Cu₃Ti(100) surface (space group Pmmn, no. 59), thickness t = 6.4 Å
functional: WC
D(E) averaged from about 0.2 eV below to about 0.2 eV above E_F: 1.023 states/eV per atom

Fe2CoPt2Ni (space group P4mm)
functional: mTASK
D(E) averaged from about 0.2 eV below to about 0.2 eV above E_F: 0.785 states/eV per atom
spin polarisation of the electronic states near the Fermi level: -70.72 %
largest on-site spin moment: 3.432 μ_B

YScNi2Zn (space group Imm2), (100) surface, 10.3 Å film
functional: DFT (PBEsol)
D(E) averaged from about 0.2 eV below to about 0.2 eV above E_F: 0.689 states/eV per atom

Co2Pt2Ni3 (space group C2/m), (100) surface, 4.0 Å film
functional: BEEF-vdW
D(E) averaged from about 0.2 eV below to about 0.2 eV above E_F: 1.225 states/eV per atom
spin polarisation of the electronic states near the Fermi level: -71.94 %
largest on-site spin moment: 1.959 μ_B

In₃RhIr₂Mg₃(101̄0) surface (space group P6̄2m, no. 189), thickness t = 13.2 Å
functional: DFT (LDA)
D(E) averaged from about 0.2 eV below to about 0.2 eV above E_F: 0.452 states/eV per atom

Ni₈Nb(100) surface (space group I4/mmm, no. 139), thickness t = 11.2 Å
functional: DFT (r2SCAN)
D(E) averaged from about 0.2 eV below to about 0.2 eV above E_F: 0.879 states/eV per atom
spin polarisation of the electronic states near the Fermi level: -68.41 %
largest on-site spin moment: 0.961 μ_B